{"compound": "In₂Ga₅As₂Sb₅", "space_group": "#8", "method": "DFT-PBEsol", "volume [Å³/atom]": 28.4}
{"compound": "ZrGe", "space_group": "Cmcm", "method": "DFT-PBEsol", "density of states within about 0.4 eV of the Fermi level [states/eV per atom]": 0.413}
{"compound": "CdHgSTe", "space_group": "#123", "method": "DFT-PBEsol", "remark": "without LO-TO splitting", "highest zone-center phonon [cm-1]": 166}
{"compound": "Ni-In-Al compound Ni₂In₃Al", "space_group": "#65", "method": "PET-OMat-S (machine-learned potential)", "lowest optical phonon at the zone centre (negative if imaginary) [cm⁻¹]": 70.21}
{"compound": "Hg₃S₂Se", "space_group": "#156", "method": "PBEsol+U", "theoretical band gap [eV]": 0.00}
{"compound": "PBr3", "space_group": "P63", "method": "r²SCAN+D3(BJ)", "volume [Å³/atom]": 33.4}
{"compound": "GeSb₂Te₄", "system": "free-standing 2D crystal", "method": "RPBE", "theoretical smallest direct gap [eV]": 0.837}
{"compound": "barium hafnium titanium oxide (Ba₃HfTi₂O₉)", "space_group": "#25", "method": "DFT (r2SCAN)", "lattice constant a [Å]": 4.061, "lattice constant b [Å]": 12.07, "lattice constant c [Å]": 4.131, "density [g/cm³]": 6.806, "mean distance to the nearest neighbour [Å]": 2.124}
{"compound": "EuGe2-type CaSi₂", "system": "(112̄0) biaxial strain, ε = -2.25%", "method": "DFT (LDA)", "lowest optical phonon at the zone centre (negative if imaginary) [cm⁻¹]": 194.3}
{"compound": "CdZnSn4O10", "space_group": "Amm2", "method": "DFT-PBEsol", "volume [Å³/atom]": 13.7}
{"compound": "hafnium niobium oxide (Hf₃NbO₈)", "space_group": "#65", "method": "DFT (r2SCAN)", "volume [Å³/atom]": 10.5}
{"compound": "magnesium scandium gallium oxide (MgScGaO₄)", "space_group": "#160", "system": "(0001) biaxial strain, ε = +1.5%", "method": "DFT (r2SCAN)", "hole mass (harmonic mean over directions) [m_e]": 1.415, "energy relative to the unstrained cell [meV/atom]": 4.388, "mean in-plane stress, positive in tension [GPa]": 4.199}